Simulation summary

θ-Al2O3 in C2/m, Hf on Al's site next to Mg on Al's site, charge -1, spin 1/2, on the Al site with 6 O at a mean 1.93 Å and the Al site with 6 O at a mean 1.93 Å, about C1 symmetry, nucleus: Al with 6 O at 1.80 to 1.98 Å, 3.06 Å from the atom with the most spin / HSE06 / ²⁷Al C$_{Q}$: -4.72 MHz / EFG asymmetry (V$_{xx}$ − V$_{yy}$)/V$_{zz}$: 0.88 / local spin population from Voronoi analysis: 0.010 electrons / l = 0 projected spin population in the atom's PAW sphere: 0.007 electrons / atomic p spin population ρ$_{p}$ (PAW sphere): 0.003 electrons / d-orbital spin population in the atom's PAW sphere: 0.001 electrons
AlN, Cd dopant on an Al site ($\mathrm{Cd_{Al}}$), charge 0, spin 1/2, about C3v symmetry, nucleus: Al with 4 N at 1.89 to 1.90 Å, 2.8 Å from the atom with the most spin / HSE06 / ²⁷Al C$_{Q}$: 1.39 MHz / EFG asymmetry (V$_{xx}$ − V$_{yy}$)/V$_{zz}$: 0.00 / local spin population from Voronoi analysis: -0.003 electrons / l = 0 projected spin population in the atom's PAW sphere: 0.001 electrons / atomic p spin population ρ$_{p}$ (PAW sphere): -0.002 electrons / d-orbital spin population in the atom's PAW sphere: -0.001 electrons